DFT results

* In2Ti2O7 in C2/m: hybrid DFT (HSE06) volume per atom 13.6 Å³ per atom
* tetragonal Sn2MoNb4Si in I4/mcm: DFT (r2SCAN) volume per atom 17.7 Å³ per atom